At the ωB97M-V//ωB97X-D3(BJ) level, the gas-phase dissociation Al(iPr)Cl⁻ → AlCl + iPr⁻ (remark: not checked against measurements) shows a dissociation energy at 0 K of 2.83 eV. At the HSE06 ΔSCF on r2SCAN+rVV10 geometries level, an N atom (in C6H17N2OZr; bonded to 2 C and Zr, and to Ga of the surface) of the adsorbed product of the step O-Zr(NEtMe)3* + H2O → O-Zr(NEtMe)2(OH)* + HNEtMe (earlier: Zr(NEtMe)4 binds at O-H and loses NEtMe as HNEtMe) on a-InGaZnO$_4$ (6.9 OH/nm²) (coverage 0.86 per nm²) (remark: its lab check passed, but had no case like this; one small patch, and a learned potential made the glass; the surface is metastable, as it has a lower form; the product may have lower forms) shows a core-level N 1s binding energy (from the vacuum level of the adsorbate-free surface, calibrated to one measured line) of 403.64 eV. According to HSE06, NH on Se's site in free-standing monolayer InSe (remark: the defect holds the carrier little better than the perfect sheet does; such values missed their lab check) has a transition level above valence band (+1/0) of -0.23 eV, a transition level below conduction band (+1/0) of 2.50 eV and a transition level relative to the vacuum level (+1/0) of -6.66 eV. According to r2SCAN ΔSCF on r2SCAN+rVV10 geometries, a surface Ni atom (bonded to 5 Si, and to Al of the adsorbate; 0.1 Å below the adsorbate-free surface's top heavy atom) beside intact adsorbed AlMe2Cl on clean (010) face of orthorhombic NiSi (Pnma, shortest axis b) (coverage 0.89 per nm²) (remark: its lab check passed, but had no case like this; the thin slab distorts; the surface is metastable, as it has a lower form; its calibration, in a metal, may not carry over; at best metastable, as a reacted form is lower) has a core-level Ni 2p3/2 binding energy (from the Fermi level, calibrated to one measured line) of 853.38 eV. At the r2SCAN+rVV10 level, HBr adsorbed on Cl-terminated Si(111), with one Cl on each top Si atom (coverage 0.87 per nm², intact) (remark: not checked against measurements) shows an adsorption energy (negative if bound) of -0.16 eV. At the LC-ωPBE-D3(BJ)/SMD//B3LYP-D4 level, the aqueous reaction H2O + SiF3(OGe(OH)3) → SiF3(OH) + Ge(OH)4 (undissociated molecules at 1 mol/L in pure water, no explicit solvent) (remark: checked against only a few measurements) shows a Gibbs energy of reaction at 25 °C of -2.1 kJ/mol. According to B2GP-PLYP-D3(BJ)//ωB97X-D3(BJ), the gas-phase dissociative ionization e⁻ + TiCp(NH2) → TiCp⁺ + NH2 + 2 e⁻ (remark: not checked against measurements) has a thermochemical threshold energy at 0 K of 9.77 eV. At the B3LYP-D4/C-PCM with no outer waters level, [Co(CH$_2$N$_5$)(H$_2$O)$_5$]²⁺ in aqueous solution (octahedral, quintet, ligand bound by 1 ring N; ligand, in any protonation state: 5-aminotetrazolate) (remark: a ligand is largely a radical, so the oxidation state is only formal) shows a O-H bond length of the most positive H of 0.972 Å, a zero-point energy of 460.9 kJ/mol and a coordination number of Co of 6. According to LDA, La-doped polar orthorhombic ZrO$_2$ (Pca2₁) with La on 6.25% of cation sites and charge-compensating vacancies on 1.56% of O sites ((111) film at 0% biaxial strain, one quasi-random Zr30La2O63 cell) (remark: not checked against measurements) has a mean static permittivity (at fixed strain) of 25.8, a static permittivity normal to the film (at fixed strain) of 26.1, a mean optical permittivity of 5.45, a static permittivity along the long axis a (at fixed strain) of 22.0, a static permittivity along b (at fixed strain) of 27.2 and a static permittivity along the polar axis c (at fixed strain) of 28.3. According to r2SCAN+rVV10//rev-vdW-DF2, the reaction IrF3* → IrF2* + F* on Ir(111) (remark: this method puts whole depositions too far uphill) has a reaction energy (each species adsorbed separately) of 0.44 eV. At the CCSD(T)//ωB97X-D3(BJ) level, dissociative electron attachment to gas-phase HfH$_3$Cl yielding H⁻ and HfH$_2$Cl (remark: not checked against measurements) shows a thermochemical threshold energy at 0 K of 2.62 eV. At the r2SCAN+rVV10 level, AsH$_3$ adsorbed on non-crystalline SiO$_2$ after drying, with strained, exposed Si atoms and 1.4 free OH per square nanometre (coverage 0.69 per nm², intact) (remark: one small patch, and a learned potential made the glass; the surface is metastable, as it has a lower form) shows a deformation energy of the surface of 0.62 eV, a deformation energy of the adsorbate of 0.12 eV, an interaction energy of the deformed adsorbate and surface of -1.13 eV, a nonlocal dispersion term of the adsorption energy of -0.15 eV, a zero-point energy change on adsorption of 0.07 eV and a highest harmonic wavenumber of the adsorbate of 2302 cm-1.